DFT results

Formula	Case	Theory	C-H bond length within the adsorbate [Å]
Rh(acac)(cod) adsorbed on Rh(211)	acac: acetylacetonate, cod: 1,5-cyclooctadiene	rev-vdW-DF2	1.16